Calculated properties

formula  theory  work of separation [J/m²]  shortest distance across [Å]  contact potential [eV]
Ni3B(011) on top of Tb(0001)  r2SCAN+rVV10  4.29  2.44  1.50